* Ca-substituted m-phase HfO2 (P21/c) with a Ca cation fraction of 3.12% and a compensating O-vacancy fraction of 1.56%, lattice-matched to the polar phase's (001) plane under +3% biaxial strain, own minimum-energy orientation, cation disorder from a single Hf31CaO63 SQS: r2SCAN+rVV10 mean BEC of Ca 2.53 e, mean BEC of Hf 5.10 e, mean BEC of O -2.55 e
* tetragonal (P42/nmc) HfO2 co-doped with 6.25 at.% Ca and 6.25 at.% Mo (cation basis), unstressed, disorder represented by a single Hf28Ca2Mo2O64 quasirandom cell: r2SCAN+rVV10 (remark: the tetragonal cell is distorted, and is tetragonal only on average; the cell is held, and may deform if free) mean BEC of Ca 2.55 e, mean BEC of Hf 5.28 e, mean BEC of Mo 5.92 e, mean BEC of O -2.57 e
* Hf0.5Zr0.5O2 (polar orthorhombic Pca2₁) doped with Ca on 3.12% of the cation sublattice and charge-balanced by vacancies on 1.56% of O sites, (001) film, in-plane biaxial strain -3%, a single quasi-random Zr16Hf15CaO63 configuration: r2SCAN+rVV10 mean BEC of Ca 2.57 e, mean BEC of Hf 5.22 e, mean BEC of Zr 5.31 e, mean BEC of O -2.63 e
* ZrO2 (polar orthorhombic Pca2₁) doped with Ca on 3.12% of the cation sublattice and charge-balanced by vacancies on 1.56% of O sites, (111) film, in-plane biaxial strain -1%, a single quasi-random Zr31CaO63 configuration: r2SCAN+rVV10 mean BEC of Ca 2.56 e, mean BEC of Zr 5.35 e, mean BEC of O -2.67 e
* tetragonal (P42/nmc) ZrO2 co-doped with 6.25 at.% Ca and 6.25 at.% W (cation basis), unstressed, disorder represented by a single Zr28Ca2W2O64 quasirandom cell: r2SCAN+rVV10 mean BEC of Ca 2.54 e, mean BEC of Zr 5.45 e, mean BEC of W 6.65 e, mean BEC of O -2.67 e